Computed values

At the DFT-HSE06 level, CsAcMo2O8 (I4/m) shows a calculated least direct gap of 5.54 eV.